Simulation summary

The (221) surface of Hf$_6$NZr$_3$ (Cmc2$_1$, no. 36) was studied in r2SCAN+rVV10, where its E$_{surf}$ equals 2.3 J m-2.

Within r²SCAN, the (011) surface of Cu$_2$Mn$_5$NdO$_{12}$ (Immm, no. 71) is found to have an E$_{surf}$ of 1.4 J m-2.

The (210) surface of perovskite calcium manganite (Pnma, no. 62) was studied in r²SCAN, where its E$_{surf}$ equals 1.6 J m-2.

Within r²SCAN, the (010) surface of N$_5$Ti$_4$Y (Immm, no. 71) is found to have an E$_{surf}$ of 1.1 J m-2.

Within r2SCAN+rVV10, the (10$\bar{2}$) surface of potassium tetrabromozincate (P2$_1$/m, no. 11) is found to have an E$_{surf}$ of 0.2 J m-2.

The (101) surface of Cu$_2$GeS$_2$Se (Imm2, no. 44) was studied in r2SCAN+rVV10, where its E$_{surf}$ equals 0.6 J m-2.

Within r²SCAN, the (010) surface of CeRuTm (Pnma, no. 62) is found to have an E$_{surf}$ of 1.2 J m-2.

The (010) surface of Cd$_2$O$_4$Pb (Pbam, no. 55) was studied in r²SCAN, where its E$_{surf}$ equals 0.9 J m-2.

The (0001) surface of As$_2$BaNi$_2$O$_8$ (R$\bar{3}$, no. 148) was studied in r2SCAN+U, where its E$_{surf}$ equals 0.6 J m-2.

The (112) surface of BaIn$_2$Ir (Cmcm, no. 63) was studied in r²SCAN, where its E$_{surf}$ equals 0.8 J m-2.

Within r2SCAN+rVV10, the (100) surface of NNb$_3$Zn$_3$ (Fd$\bar{3}$m, no. 227) is found to have an E$_{surf}$ of 2.8 J m-2.

Within r2SCAN+rVV10, the (100) surface of In$_{31}$Se$_{16}$Sn$_{16}$V (P2, no. 3) is found to have an E$_{surf}$ of 0.7 J m-2.

Within LDA, the (132) surface of GaOZr$_3$ (Cmcm, no. 63) is found to have an E$_{surf}$ of 2.0 J m-2.

Within r2SCAN+rVV10, the (10$\bar{1}$0) surface of RaSe$_3$Ta (P6$_3$/mmc, no. 194) is found to have an E$_{surf}$ of 0.4 J m-2.

Within r²SCAN, the (221) surface of BiHRh$_3$ (Pm$\bar{3}$m, no. 221) is found to have an E$_{surf}$ of 1.3 J m-2.

Within r²SCAN, the (103) surface of Gd4Co3Ga16 (P4/mmm) is found to have an E$_{surf}$ of 1.3 J m-2.

Within r²SCAN, the (010) surface of Ag$_{23}$F$_8$S$_8$Tl (P1, no. 1) (remark: perhaps lowered by a distortion) is found to have an E$_{surf}$ of 0.3 J m-2.

The (211) surface of W2B (I4/mcm) was studied in RPBE, where its E$_{surf}$ equals 2.9 J m-2.

Within r²SCAN, the (210) surface of Ir$_2$NdZn$_9$ (I4$_1$/amd, no. 141) is found to have an E$_{surf}$ of 1.2 J m-2.

The (110) surface of InNi$_4$ (I4/m, no. 87) was studied in r²SCAN, where its E$_{surf}$ equals 1.8 J m-2.

Within r²SCAN, the (211) surface of AuFe$_3$N (Pm$\bar{3}$m, no. 221) is found to have an E$_{surf}$ of 1.9 J m-2.

The (0001) surface of As3Se4 (R-3m) was studied in r2SCAN+rVV10, where its E$_{surf}$ equals 0.2 J m-2.

Within r2SCAN+rVV10, the (10-10) surface of Zn3In2Te6 (R3) is found to have an E$_{surf}$ of 0.5 J m-2.

Within r2SCAN+rVV10, the (100) surface of NaAl(AsO4)F (C2/c) is found to have an E$_{surf}$ of 0.9 J m-2.

Within r²SCAN, the (0001) surface of MgSnZn (P6$_3$mc, no. 186) is found to have an E$_{surf}$ of 0.7 J m-2.

Within r²SCAN, the (201) surface of Al$_2$FeNi$_5$ (Pbam, no. 55) is found to have an E$_{surf}$ of 2.1 J m-2.

The (116) surface of Bi2O2Te (I4/mmm) was studied in r2SCAN+rVV10, where its E$_{surf}$ equals 0.6 J m-2.

Within r2SCAN+rVV10, the (310) surface of GeLiSbTe$_3$ (Cm, no. 8) is found to have an E$_{surf}$ of 0.3 J m-2.

Within r²SCAN, the (114) surface of K2NiF4-type dicalcium silicate is found to have an E$_{surf}$ of 1.1 J m-2.

Within r²SCAN, the (10-11) surface of HfRe2 (P63/mmc) is found to have an E$_{surf}$ of 3.2 J m-2.

Within r²SCAN, the (100) surface of CGe$_5$O$_{24}$Zn$_{12}$ (P1, no. 1) is found to have an E$_{surf}$ of 1.1 J m-2.

Within r2SCAN+rVV10, the (100) surface of CaMgTl (Pnma, no. 62) is found to have an E$_{surf}$ of 0.9 J m-2.